According to HSE06@PBE, a sheet of BiSbTe3 (-1.5% uniaxial strain in its plane, at right angles to a shortest lattice vector) has an ionisation energy of 5.2 eV. At the DFT (PBE) level, cubic barium chloride (space group No. 225) shows a mass per unit volume of 3.425 g/cm^3, an average distance from each atom to its closest neighbor of 3.201 Å, a unit-cell edge length a of 7.392 Å and a mean bond length between the Cl site and its 4 nearest neighbours of 3.201 Å. In experiments on BaCl2 (Fm-3m), a = 7.34 Å (fluorite). In experiments on BaCl2 (Pnma), the density is 3.9 g/cm³ (given as relative density).